DFT results

fcc Ag Σ5(310)[001] STGB (Ga on a host site at the boundary), one Ga per 0.27 nm² of grain boundary, 0 K tensile test along the boundary normal without Poisson contraction, 40-site bicrystal, smallest width 4.1 Å, boundary separation 13 Å, strain referenced to the pristine bicrystal length, tensile positive
functional: GGA-PBEsol
axial stress at an applied strain of 0%: 1.1 GPa
axial stress at an applied strain of 3%: 4.5 GPa
axial stress at an applied strain of 6%: 7.2 GPa
axial stress at an applied strain of 9%: 9.3 GPa
axial stress at an applied strain of 12%: 10.9 GPa
axial stress at an applied strain of 13.5%: 11.4 GPa

hexagonal gallium mononitride, Ga on the N site, charge -1, spin 1/2, about Cs symmetry, nucleus: Ga with 3 N at 1.93 to 1.96 Å and 1 Ga at 2.26 Å, 2.26 Å from the atom with the most spin
functional: HSE
remark: the isotropic part lacks core polarization
smallest-magnitude principal value of the ⁶⁹Ga hyperfine tensor: 630 MHz
gallium-69 hyperfine parameter along the principal axis of second-strongest coupling: 632 MHz
largest-magnitude principal value of the ⁶⁹Ga hyperfine tensor: 817 MHz

tellurium-doped GaAs (F-43m) with a dopant concentration of 8.1×10²⁰ atoms/cm³ (3.7% of the arsenic replaced), periodic charge-neutral doping, pristine r2SCAN lattice constants, SOC not included
functional: HSE06 on r2SCAN geometries
remark: not checked against measurements
number of free electrons per dopant atom: 1
calculated undoped host band gap: 1.318 eV

hydroxylated m-HfO2(001) (7.6 bridging OH/nm²) after adsorption of 7.6 HF/nm², 1.05 nm^2 surface supercell
functional: r2SCAN+rVV10
remark: a rebuilt layer, which a real surface needn't reach
number of back bonds broken in the simulation cell: 4

interstitial H in amorphous Ga-Zn oxide (Ga:Zn = 1:5), 150-atom sample no. 3
functional: HSE06 + transition-state theory with r2SCAN prefactors
remark: a learned potential made the glass; the activation energy is too high, to judge by measurements
activation energy of the defect's diffusivity at charge +1, 100 to 400 °C: 0.96 eV
log10 D_0 (cm²/s), q = +1, 100–400 °C: -1.6

HfO2 in the tetragonal P42/nmc structure with Y replacing 12.5% of the cations, charge-balanced by vacancies on 3.12% of the O sites, Hf28Y4O62 SQS supercell, one configuration, matched to the polar phase's (111) plane at 0% biaxial strain, own lowest-energy orientation
functional: GGA-PBEsol
remark: the same calculation in r2SCAN+rVV10 missed its lab check; the tetragonal cell is distorted, and is tetragonal only on average
orientationally averaged static dielectric constant, clamped cell: 32.7
static permittivity normal to the film at fixed strain, with its fourfold axis at about 55° to the film's normal: 28.1
lowest principal static κ at fixed strain: 27.8
intermediate principal value of the clamped static dielectric tensor: 30.2
largest principal static dielectric constant at fixed strain: 40.1

single H atom interacting with a free-standing graphene sheet with one C vacancy, at the penetration transition state
functional: HSE06-D3(BJ) on r2SCAN+rVV10 geometries
remark: the spin state depends on the k-mesh
M_tot (spin): 1 Bohr magnetons

amorphous ternary oxide containing gallium and zinc in a mole ratio of 1 to 1, O atom (neighbours Ga at 1.89 Å (which has 4 O), Ga at 1.91 Å (4 O), Zn at 1.99 Å (3 O), Zn at 2.18 Å (4 O); 3.34 Å from the defect) at an O vacancy (charge +1; the missing O was bonded to 2 Ga and 1 Zn; nearest metals Zn at 1.9 Å, Ga at 2.1 Å, Ga at 2.3 Å, Ga at 3.2 Å and Zn at 3.2 Å)
functional: HSE06 on r2SCAN geometries
remark: a learned potential made the glass; it may ionize in a larger cell; this form is never the stable one in HSE06
s-projected atomic spin population (PAW sphere): 0.010 electrons
n_p↑ − n_p↓ within the atomic PAW sphere: 0.029 electrons

a free-standing (011) film of 8 cation layers cut from polar orthorhombic (Pca21) ZrO2, polar axis c, with 4 H2O taken up on each face per 38 Å² cell
functional: LDA on r2SCAN+rVV10 geometries
remark: not checked against measurements; some molecules are loosely bound and turn easily; sensitive to the arrangement of H
difference in vacuum energy level, positively poled face minus negatively poled face: -0.68 eV

SiF3_ads on molybdenum (111)
functional: r2SCAN+rVV10//rev-vdW-DF2
remark: the same calculation in rev-vdW-DF2 missed its lab check
formation energy referenced to gas-phase HF, SiH4 and H2: -6.20 eV

ruthenium thermal ALD on the Ru(0001) surface by alternating Ru(TMM)(CO)3 and H2O pulses, doses: 10 Pa for 2 s then 100 Pa for 10 s, with 5 s purges, tmm: trimethylenemethane
functional: a mean-field microkinetic model on RPBE//rev-vdW-DF2 (worse than guessing on published processes)
remark: this model missed its lab check; the model has no sink for the precursor's carbon, so any that stays limits growth; no sign that the precursor is stable
T_max of the ALD window (temperature scan from 50 to 400 °C): 400 °C

HCOO on CH2CHCH2/Rh(111) at a precoverage of 3.0 CH2CHCH2/nm², cell cross-section 1.01 nm^2
functional: rev-vdW-DF2
total net Bader charge summed over the adsorbate atoms: -0.59 e
adsorbate-induced work function change: -0.01 eV
ω_max of the adsorbate (harmonic): 2905 cm-1